Sc2SbTe in R-3m was studied in r²SCAN, from the Fermi surface, where its average plasma frequency ω_p equals 3.94 eV.

SiPF7 in P1 was studied in HSE06 hybrid DFT, where its theoretical electronic band gap equals 7.6 eV.

CaLa2Ta2N6 in I4/mmm was studied in r2SCAN meta-GGA, where its compression modulus equals 146 GPa.

NaAlTe3 in Pnma (temperature: 600, bands: hse06, carriers: electrons, doping: 19) was studied in AMSET without the carriers' screening of phonons (r²SCAN's bands fitted to HSE06's, with spin-orbit coupling), where its μ_e (AMSET, 600 K) equals 15 cm2/V·s, its AMSET-calculated n-type mobility at 600 K along the axis with the second-highest mobility equals 7 cm2/V·s, its ratio of POP to total scattering rate for electrons in the pristine crystal at T = 600 K equals 93 %, its 1/τ_POP (electrons, pure crystal, 600 K) equals 165.1 per ps, its μ_e (n = 10¹⁹ cm⁻³, 600 K, AMSET) equals 12 cm2/V·s and its electrical conductivity at an electron concentration of 10¹⁹ cm⁻³ and 600 K (AMSET) equals 19 S/cm.

Na2TlW2Mo2O12 in P42/nnm was studied in r2SCAN meta-GGA, where its photon-energy span of the optically clear window above the lowest-lying plasmon mode equals 0.00 eV, its photon-energy span of the hyperbolic band equals 0.00 eV, its CIELAB chroma C*_ab equals 20, its perceptual lightness L* equals 35, its red–green coordinate a* equals 20 and its b* value equals -1.

Within HSE06 hybrid DFT, HfTaCoNiSi2 in R3m is found to have a theoretical electronic band gap of 1.5 eV.

NiPtS2Br2 in P-3m1 was studied in r²SCAN+rVV10, where its compression modulus equals 40 GPa.

The (1 0 1) facet of MgIn4Se7 in C2 was studied in r2SCAN meta-GGA, where its ionization potential equals 6.3 eV.

Within r2SCAN meta-GGA, Be2Si in Fm-3m is found to have a modulus of rigidity (G) of 58 GPa and a Young's modulus E of 147 GPa.

Within r²SCAN+rVV10, Li2Ti3Fe2Co2Ge3 in Imm2 is found to have a magnetic moment of 0.0 μB/atom.

tetragonal diarsenic pentoxide was studied in r2SCAN meta-GGA, where its magnetic moment equals 0.0 μB/atom.

Tl2NiGeO6 in P21/c was studied in r²SCAN+U, averaged at 300 K, where its direction-averaged hole mass equals 2.60 m_e.

half-Heusler TiNiGe in F-43m (temperature: 300, bands: hse06, carriers: holes, doping: 19) was studied in phonons at Γ and the response to a field (r²SCAN), where its static dielectric constant used in AMSET equals 26.3 and its effective polar optical phonon energy equals 40 meV.

MnFeAl4N6 in R3m (wavelength: 555, thickness: 200) was studied in PBEsol, for the best-conducting or the mean polarisation (remark: above a zero of ε1 at 0.88 eV that is too damped to count), where its E_pl of the lowest plasmon mode (best-conducting or average polarization) equals 21.29 eV.

Within r2SCAN meta-GGA, ordered Mg0.5Zn0.5O in P-4m2 is found to have a ρ of 4.28 g/cm³, an E_compound − E_competing phases of 69 meV/atom and an energy of cohesion of 4.45 eV per atom.

ScRu4Si3 in R-3m was studied in r2SCAN meta-GGA, where its ρ equals 8.43 g/cm³, its E_compound − E_competing phases equals 13 meV/atom, its energy of cohesion equals 6.17 eV per atom and its density of states at the Fermi energy equals 0.19 per eV per atom.